1. Mg7IrPt2 (space group P3m1): DFT (r2SCAN) states at the Fermi level 0.32 per eV per atom